DFT results

We ran DFT (r2SCAN) on Cu7AlSe8 (space group C2) and found that its volume is 21 Å³ per atom.
We ran DFT (r2SCAN) on Ta4VMo5 (space group P4/mmm) and found that its volume is 16 Å³ per atom.